r2SCAN ΔSCF on r2SCAN+rVV10 geometries predicts that a surface Hf atom (bonded to 6 O, and to C of the adsorbate; 3.1 Å below the adsorbate-free surface's top heavy atom; one of 2 alike) beside intact adsorbed CH2 on amorphous HfO2 with 6.7 OH groups/nm² (adsorbate coverage of 0.84 per nm²) (remark: its lab check passed, but had no case like this; one small patch, and a learned potential made the glass; at best metastable, as a reacted form is lower; a bond of the surface opens; less sure for a transition metal in a compound) has a ΔE_B(Hf 4f7/2) relative to the substrate line of 0.18 eV, an initial-state component of the Hf 4f7/2 binding energy shift with respect to the substrate line of 0.15 eV and a ΔBE_final(Hf 4f7/2) vs. substrate peak of 0.03 eV.
r2SCAN gives an O atom (bonded to 2 Ga and 2 Zn; 2.57 Å from the defect) at an O vacancy holding one H (charge -1; as H on metal; the missing O was bonded to 1 Ga and 2 Zn; nearest metals Zn at 1.5 Å, Ga at 1.6 Å, Zn at 1.9 Å, Ga at 3.2 Å and Zn at 3.2 Å) in amorphous Ga-Zn mixed oxide with a molar Ga-to-Zn ratio of 1:2 (remark: not checked against measurements; a learned potential made the glass; metals trap two of the electrons, and in HSE06 such forms are almost never as stable as charge +1; without the cell's charged background, about 0.2 eV higher per unit of positive charge; with the core hole its sign may differ) an initial-state ΔBE(O 1s) vs. the O mean in the defect-free film of 0.56 eV and an initial-state O 1s core-level shift (CLS) from the same atom's binding energy in the pristine structure of -0.26 eV.